Simulation summary

At the r2SCAN+rVV10 on rev-vdW-DF2 geometries level, an ordered monolayer of the phosphonic acid C10H6F17O3P (R-PO(OH)2 → RPO3H* + ½ H2, R = 1H,1H,2H,2H-perfluorodecyl) on bare Rh(111) (remark: not checked against measurements; a small difference, which magnifies errors) shows an incremental reaction energy per added molecule (2.30 → 2.68 nm⁻², negative if exothermic) of -3.3 eV and an incremental reaction energy per added molecule (2.68 → 3.22 nm⁻², negative if exothermic) of -3.1 eV.
At the optB88-vdW on rev-vdW-DF2 geometries level, an ordered monolayer of the aminosilane C16H37NSi (O-H* + R-SiMe2(NMe2) → O-SiMe2R* + HNMe2, R = dodecyl) on hydroxylated wurtzite ZnO(0001), with 5.6 bridging OH per nm² (remark: not checked against measurements; the polar slab has an unscreened field; a small difference, which magnifies errors) shows an incremental reaction energy per added molecule (2.22 → 2.77 nm⁻², negative if exothermic) of -2.5 eV.
At the BEEF-vdW on rev-vdW-DF2 geometries level, an ordered monolayer of the phosphonic acid C10H6F17O3P (R-PO(OH)2 → RPO3H* + ½ H2, R = 1H,1H,2H,2H-perfluorodecyl) on uncoated RuAl(110) substrate (remark: not checked against measurements; r2SCAN+rVV10's magnetism here may be an artefact; a small difference, which magnifies errors) shows an incremental reaction energy per added molecule (2.28 → 2.66 nm⁻², negative if exothermic) of -2.8 eV and an incremental reaction energy per added molecule (2.66 → 3.19 nm⁻², negative if exothermic) of -3.0 eV.
According to BEEF-vdW on rev-vdW-DF2 geometries, an ordered monolayer of the carboxylic acid C12H25NO2 (R-COOH → RCOO* + H*, R = 11-aminoundecyl, H* on a surface anion) on clean α-Al$_2$O$_3$(0001) surface (remark: not checked against measurements; a small difference, which magnifies errors) has an incremental reaction energy per added molecule (2.56 → 3.41 nm⁻², negative if exothermic) of -3.2 eV and an incremental reaction energy per added molecule (3.41 → 5.11 nm⁻², negative if exothermic) of -1.7 eV.
At the rev-vdW-DF2 level, an ordered monolayer of the phosphonic acid C10H6F17O3P (R-PO(OH)2 → RPO3H* + H*, R = 1H,1H,2H,2H-perfluorodecyl, H* on a surface anion) on bare rutile TiO2(110) (remark: not checked against measurements; sensitive to the slab's thickness; a small difference, which magnifies errors) shows an incremental reaction energy per added molecule (2.09 → 2.61 nm⁻², negative if exothermic) of -2.9 eV and an incremental reaction energy per added molecule (2.61 → 3.49 nm⁻², negative if exothermic) of -1.5 eV.
According to optB88-vdW on rev-vdW-DF2 geometries, an ordered monolayer of the silanetriol C4H12O3Si (O-H* + R-Si(OH)3 → O-Si(OH)2R* + H2O, R = butyl) on hydroxylated monoclinic HfO2(-111), with 2.3 terminal OH and 2.3 bridging OH per nm² (remark: not checked against measurements; the silanes aren't cross-linked; a small difference, which magnifies errors; at one density or more, protons moved, so the layer isn't quite the equation's product; at one density or more, includes a rearrangement of the surface) has an incremental reaction energy per added molecule (2.29 → 4.58 nm⁻², negative if exothermic) of -1.2 eV.
At the BEEF-vdW on rev-vdW-DF2 geometries level, an ordered monolayer of the carboxylic acid C5H10O2 (R-COOH → RCOO* + H*, R = butyl, H* on a surface anion) on bare rutile SnO2(110) (remark: not checked against measurements; sensitive to the slab's thickness; a small difference, which magnifies errors) shows an incremental reaction energy per added molecule (2.33 → 3.11 nm⁻², negative if exothermic) of -1.6 eV.
According to rev-vdW-DF2, an ordered monolayer of the phosphonic acid C11H25O4P (R-PO(OH)2 → RPO3H* + ½ H2, R = 11-hydroxyundecyl) on bare NiAl(110) (remark: not checked against measurements; a small difference, which magnifies errors) has an incremental reaction energy per added molecule (3.46 → 4.33 nm⁻², negative if exothermic) of -3.9 eV.
At the BEEF-vdW on rev-vdW-DF2 geometries level, an ordered monolayer of the phosphonic acid C11H25O4P (R-PO(OH)2 → RPO3H* + ½ H2, R = 11-hydroxyundecyl) on bare Ir(111) surface (remark: not checked against measurements; a thicker slab probably binds a little more strongly; a small difference, which magnifies errors) shows an incremental reaction energy per added molecule (3.93 → 4.49 nm⁻², negative if exothermic) of -1.1 eV and an incremental reaction energy per added molecule (4.49 → 5.24 nm⁻², negative if exothermic) of 0.9 eV.
At the r2SCAN+rVV10 on rev-vdW-DF2 geometries level, an ordered monolayer of the thiol C8H18S (R-SH → RS* + H*, R = octyl, H* on a surface anion) on uncoated RuO$_2$(110) substrate (remark: not checked against measurements; r2SCAN+rVV10's magnetism here may be an artefact; a small difference, which magnifies errors; at one density or more, without spin, though the layer may be magnetic) shows an incremental reaction energy per added molecule (2.55 → 3.40 nm⁻², negative if exothermic) of -2.0 eV.
According to BEEF-vdW on rev-vdW-DF2 geometries, an ordered monolayer of the carboxylic acid C5H10O2 (R-COOH → RCOO* + ½ H2, R = butyl) on bare Cu(110) surface (remark: not checked against measurements; a thicker slab binds a little more weakly; a small difference, which magnifies errors) has an incremental reaction energy per added molecule (3.72 → 4.46 nm⁻², negative if exothermic) of -1.3 eV and an incremental reaction energy per added molecule (4.46 → 5.58 nm⁻², negative if exothermic) of 0.0 eV.
At the rev-vdW-DF2 level, an ordered monolayer of the alkene C12H7F17 (Ge-H* + R-CH=CH2 → Ge-CH2CH2R*, R = 1H,1H,2H,2H-perfluorodecyl) on H-capped Ge(111) (every first-layer Ge bearing a single H) (remark: not checked against measurements; a small difference, which magnifies errors) shows an incremental reaction energy per added molecule (2.41 → 2.89 nm⁻², negative if exothermic) of -2.7 eV and an incremental reaction energy per added molecule (2.89 → 3.61 nm⁻², negative if exothermic) of -1.6 eV.